We ran DFT (PBEsol) on a neutral V vacancy in Ta2VN3 in P-6m2 (24-atom cell) and found that its density of states within about 0.4 eV of the Fermi level is 0.355 states/eV per atom, its spin polarisation near the Fermi level is 18.63 %, its net spin moment of the cell is 1.357 μB and its largest spin moment on one atom is 0.413 μB.
We ran DFT (r2SCAN) on Pb4MgSeS4 in #87 (remark: doubtful) and found that its hole mass (harmonic mean over directions) is 0.402 m_e.
When the BaPt2Zn2 (100) surface in #139 (6.5 Å film) is calculated with DFT (r2SCAN), the calculated band gap is 0.0 eV.
When NaTlO2 in I41/amd is calculated with hybrid DFT (HSE06), the calculated band gap is 1.9 eV.
When the (001) surface of FrVTe2 in C2/c (5.6 Å film) is calculated with PBEsol+SOC (remark: doubtful: it includes the strain energy of another functional's geometry), the surface energy is 0.4 J/m2.
We ran DFT (r2SCAN) on a neutral Mo antisite on the Al site in Mo6PtAl in #115 (32-atom cell) and found that its density of states within about 0.4 eV of the Fermi level is 0.721 states/eV per atom.
We ran optB88-vdW on CaMgAgGaSe4 in #82 and found that its calculated band gap is 1.3 eV.
When a neutral N vacancy in a sheet of PdN2O6 (36-atom cell) is calculated with hybrid DFT (HSE06) (remark: doubtful), the ionization potential is 8.4 eV.
When the MgYScAl (110) surface in #216 (5.0 Å film) is calculated with DFT (r2SCAN), the mean distance to the nearest neighbour is 2.950 Å, the distance between the film's outermost nuclei is 3.328 Å and the shortest distance between two atoms is 2.857 Å.
We ran hybrid DFT (HSE06) on a (11-20)-oriented slab of V2IrC (about 7 Å thick (on the ordered crystal's own axes), with Ru for the outermost Ir) and found that its density of states within about 0.2 eV of the Fermi level is 0.500 states/eV per atom.
We ran optPBE-vdW on substitutional Cl on the Te site (3-fold site) in AsTe2 in #12 (1 in 24) and found that its calculated gap between filled and empty levels is 0.000 eV.
We ran hybrid DFT (HSE06) on substitutional Bi on the Ta site in Cs2TaClBr5 in #107 (1 in 4) and found that its density of states within about 0.4 eV of the Fermi level is 0.381 states/eV per atom.